First-principles data

Calculations on an O atom (bonded to 3 Al at 1.81 to 1.94 Å; 2.1 Å from the defect's centre; 4.7 Å into the amorphous Al2O3 from the interface at the Ga face (0001) of GaN) at an O vacancy (charge 0; 4.8 Å into the amorphous Al2O3 from the interface at the Ga face (0001) of GaN) in a stack of Al2O3 layer on the (0001) surface of GaN with HSE06 ΔSCF (remark: atoms' shifts narrowly missed their lab check; one small model of the interface; the glass has partly ordered) yield an O 1s XPS peak shift toward higher binding energy from the average position inside the amorphous Al2O3 before the defect is introduced of 0.04 eV.
With PBEsol ΔSCF on r²SCAN geometries, we obtain for antisite Ga on the In sublattice in IGZO (space group P2/m) (Ga and Zn ordered in rows, charge 0, on the In site with 6 O at 2.17 to 2.23 Å, atom: O with 2 Ga at 1.94 to 2.12 Å and 2 In at 2.22 Å, 2.1 Å from the defect) (remark: such values missed their lab check) an O 1s core-level shift relative to the same site in the perfect crystal of -0.03 eV and an O 1s XPS chemical shift vs. the mean of all oxygen sites in the defect-free crystal of -0.15 eV.